ZrMo2 (I41/amd), at a (001) biaxial strain of -0.8% by LDA => mean density of states in a window of roughly ±0.4 eV centred on E_F 0.634 states/eV per atom
Sr2MoRuO6 (I4/m) by PBE => calculated energy gap 0.34 eV
Li2ZnGe2O6 (P2) by r2SCAN => electron effective mass m* 0.43 m0
trimagnesium diarsenide (Pn-3m) by PBEsol => E_form -0.44 eV/atom [experimental value: Mg3As2 (phase not stated): formation enthalpy = -88.8 kcal/mol (298 K)]